We ran r²SCAN on monoclinic SnPTe3 in #6 (Pm ordering, 67% unlike pairs) and found that its ρ_calc is 5.639 g cm⁻³ and its average nearest-neighbor distance is 2.771 Å. Measurements on SnPTe3 (phase not stated) find a density of 6.18 g/cm³.

When tetragonal Ti2MoSn in #131 is calculated with r²SCAN, the ρ_calc is 7.497 g cm⁻³, the average nearest-neighbor distance is 2.645 Å, the unit-cell edge length a is 5.153 Å, the c is 5.178 Å and the ⟨d⟩ from the Mo site to its 14 NNs is 2.996 Å.

When Ca3ZnO in Pm-3m (+2% biaxial strain in the (110) plane) is calculated with r²SCAN, the ρ_calc is 2.934 g cm⁻³, the average nearest-neighbor distance is 2.610 Å, the distance from oxygen to the closest atom in its first coordination shell is 2.414 Å, the longest center-to-vertex distance in the O coordination polyhedron is 2.450 Å and the perpendicular strain ε_⊥ along the (110) normal is -1.040 %.

When orthorhombic Hf4Fe4Co2Rh2AlIn3 in #42 is calculated with r²SCAN, the ρ_calc is 11.37 g cm⁻³, the average nearest-neighbor distance is 2.635 Å, the unit-cell edge length a is 8.752 Å, the b is 8.781 Å, the c is 12.41 Å and the ⟨d⟩ from the Co site to its 14 NNs is 2.854 Å.

We ran r²SCAN on rhombohedral Ir3RuTe8 in #148 and found that its ρ_calc is 10.35 g cm⁻³, its average nearest-neighbor distance is 2.664 Å, its unit-cell edge length a is 9.180 Å, its c is 11.21 Å and its ⟨d⟩ from the Te site to its 3 NNs is 2.676 Å.

We ran r2SCAN+D3(BJ) on monoclinic Zr5S4Se6 in #12 and found that its ρ_calc is 4.790 g cm⁻³, its average nearest-neighbor distance is 2.609 Å, its unit-cell edge length a is 13.78 Å, its b is 3.739 Å, its c is 14.26 Å and its lattice parameter β (conventional cell) is 93.20 °.

When monoclinic TlTaO4 in #13 is calculated with r²SCAN, the ρ_calc is 9.641 g cm⁻³, the average nearest-neighbor distance is 1.980 Å, the unit-cell edge length a is 4.985 Å, the b is 5.925 Å, the c is 5.244 Å and the lattice parameter β (conventional cell) is 92.23 °.

We ran r²SCAN on hexagonal Ag5Al4 in #193 and found that its ρ_calc is 7.233 g cm⁻³, its average nearest-neighbor distance is 2.669 Å, its unit-cell edge length a is 7.785 Å, its c is 5.663 Å and its min. NN distance for Ag is 2.588 Å.

We ran PBEsol on rhombohedral ScFeO3 in #167 and found that its ρ_calc is 5.256 g cm⁻³, its average nearest-neighbor distance is 1.922 Å, its unit-cell edge length a is 5.207 Å, its c is 12.01 Å and its ⟨d⟩ from the Sc site to its 9 NNs is 2.387 Å.

We ran r2SCAN+D3(BJ) on triclinic Ge2SSe3 in #2 and found that its ρ_calc is 5.095 g cm⁻³, its average nearest-neighbor distance is 2.480 Å, its unit-cell edge length a is 6.545 Å, its b is 7.084 Å, its c is 7.087 Å and its ⟨d⟩ from the Ge site to its 6 NNs is 2.515 Å.

When Cd2Gd in Fd-3m is calculated with PBEsol, the ρ_calc is 9.010 g cm⁻³, the average nearest-neighbor distance is 3.088 Å, the unit-cell edge length a is 8.259 Å and the ⟨d⟩ from the Cd site to its 6 NNs is 2.920 Å.

We ran PBEsol on cubic FeIr3 in #221 (under uniaxial strain of +0.75% in the [110] direction) and found that its ρ_calc is 19.54 g cm⁻³, its average nearest-neighbor distance is 2.664 Å, its distance from iridium to the closest atom in its first coordination shell is 2.664 Å, its longest center-to-vertex distance in the Ir coordination polyhedron is 2.685 Å and its strain averaged over the two transverse directions is -0.172 %. When unstrained FeIr3 (chengdeite, Pm-3m) is measured, the density is 19.3 g/cm³ (X-ray density).

When Hf3Ta2C3N2 in I4/mmm is calculated with PBEsol, the ρ_calc is 14.02 g cm⁻³, the average nearest-neighbor distance is 2.222 Å, the unit-cell edge length a is 3.176 Å, the c is 22.58 Å and the ⟨d⟩ from the Ta site to its 6 NNs is 2.241 Å.

When orthorhombic Cs2RbCd12As9 in #65 is calculated with PBEsol, the ρ_calc is 6.175 g cm⁻³, the average nearest-neighbor distance is 2.851 Å, the unit-cell edge length a is 6.330 Å, the b is 18.98 Å, the c is 10.63 Å and the ⟨d⟩ from the Cd site to its 9 NNs is 3.031 Å.

We ran PBEsol on orthorhombic TiVO4 in #47 and found that its ρ_calc is 4.500 g cm⁻³, its average nearest-neighbor distance is 1.915 Å, its unit-cell edge length a is 5.766 Å, its b is 6.455 Å and its c is 6.457 Å.

When cubic TaInF3 in #221 is calculated with r²SCAN (remark: doubtful: a missing or small moment may come from starting with too little spin, or none), the ρ_calc is 7.495 g cm⁻³, the average nearest-neighbor distance is 2.315 Å, the unit-cell edge length a is 4.276 Å and the ⟨d⟩ from the Ta site to its 6 NNs is 2.138 Å.

When tetragonal HgSn2Zn3O6 in #99 is calculated with r2SCAN+rVV10, the ρ_calc is 6.917 g cm⁻³, the average nearest-neighbor distance is 2.068 Å, the unit-cell edge length a is 3.896 Å, the c is 11.55 Å and the ⟨d⟩ from the Hg site to its 4 NNs is 2.288 Å.

When CdI2-type SiS2 in P-3m1 is calculated with r2SCAN+D3(BJ), the ρ_calc is 2.828 g cm⁻³, the average nearest-neighbor distance is 2.299 Å, the unit-cell edge length a is 3.272 Å, the c is 5.839 Å and the min. NN distance for Si is 2.299 Å. As measured, SiS2 (Ibam) has a density of 2020 kg/m³, or 2.02 g/cm³ (298 K).

When orthorhombic VPdPt in #42 is calculated with r²SCAN, the ρ_calc is 13.69 g cm⁻³, the average nearest-neighbor distance is 2.675 Å, the unit-cell edge length a is 5.437 Å, the b is 7.570 Å and the c is 16.62 Å.

When hexagonal ScZrSnN in #187 is calculated with r²SCAN, the ρ_calc is 6.533 g cm⁻³, the average nearest-neighbor distance is 2.454 Å, the unit-cell edge length a is 3.289 Å, the c is 14.59 Å and the ⟨d⟩ from the Zr site to its 3 NNs is 2.317 Å.

We ran r²SCAN on hexagonal BaHOI in #186 and found that its ρ_calc is 4.409 g cm⁻³, its average nearest-neighbor distance is 1.973 Å, its unit-cell edge length a is 4.527 Å, its c is 11.93 Å and its average first-shell bond length around the O site is 0.972 Å.

When monoclinic MnMoSe3Te in #6 is calculated with rev-vdW-DF2, the ρ_calc is 6.727 g cm⁻³, the average nearest-neighbor distance is 2.495 Å, the unit-cell edge length a is 5.707 Å, the b is 3.407 Å, the c is 6.841 Å and the lattice parameter β (conventional cell) is 107.0 °.

We ran r²SCAN on La2Mo2C3 in C2/m and found that its ρ_calc is 7.249 g cm⁻³, its average nearest-neighbor distance is 2.220 Å, its unit-cell edge length a is 12.45 Å, its b is 3.481 Å, its c is 6.004 Å and its lattice parameter β (conventional cell) is 117.1 °.

When triclinic Pb4Cu4TeSSe4 in #2 is calculated with r²SCAN, the ρ_calc is 7.759 g cm⁻³, the average nearest-neighbor distance is 2.580 Å, the unit-cell edge length a is 6.621 Å, the b is 7.403 Å, the c is 8.158 Å and the average first-shell bond length around the Pb site is 3.319 Å.

When monoclinic CrPd2O6 in #12 (AFM stacking of FM (010) layers) is calculated with r2SCAN+rVV10, the ρ_calc is 5.978 g cm⁻³ and the average nearest-neighbor distance is 1.965 Å.

When tetragonal Hg4P2BrCl in #82 is calculated with r²SCAN, the ρ_calc is 6.791 g cm⁻³, the average nearest-neighbor distance is 2.578 Å, the unit-cell edge length a is 6.084 Å, the c is 12.94 Å and the ⟨d⟩ from the Hg site to its 2 NNs is 2.428 Å.

We ran r²SCAN on Ba7As3N2 in I4/mmm and found that its ρ_calc is 5.160 g cm⁻³, its average nearest-neighbor distance is 2.903 Å, its unit-cell edge length a is 5.264 Å, its c is 28.20 Å and its average first-shell bond length around the As site is 3.674 Å.

When tetragonal Li4TeO5 in #87 is calculated with r²SCAN, the ρ_calc is 4.261 g cm⁻³, the average nearest-neighbor distance is 1.945 Å, the unit-cell edge length a is 6.770 Å, the c is 4.002 Å and the ⟨d⟩ from the Li site to its 6 NNs is 2.148 Å.

We ran r²SCAN on cubic BaYPd4 in #216 and found that its ρ_calc is 8.996 g cm⁻³, its average nearest-neighbor distance is 2.919 Å, its unit-cell edge length a is 7.837 Å and its ⟨d⟩ from the Pd site to its 6 NNs is 2.771 Å.

When tetragonal Mg4SSe2Te in #121 is calculated with r²SCAN, the ρ_calc is 3.202 g cm⁻³, the average nearest-neighbor distance is 2.532 Å, the unit-cell edge length a is 6.008 Å, the c is 11.92 Å and the ⟨d⟩ from the Mg site to its 4 NNs is 2.599 Å.

When Hf2Ru2SiGe3 in Amm2 is calculated with r²SCAN, the ρ_calc is 10.43 g cm⁻³, the average nearest-neighbor distance is 2.508 Å, the unit-cell edge length a is 4.451 Å, the b is 3.123 Å, the c is 18.45 Å and the ⟨d⟩ from the Ru site to its 5 NNs is 2.512 Å.

We ran r²SCAN on InAl2BP4 in Cm and found that its ρ_calc is 3.258 g cm⁻³, its average nearest-neighbor distance is 2.208 Å, its unit-cell edge length a is 14.12 Å, its b is 3.766 Å, its c is 6.552 Å and its lattice parameter β (conventional cell) is 117.4 °.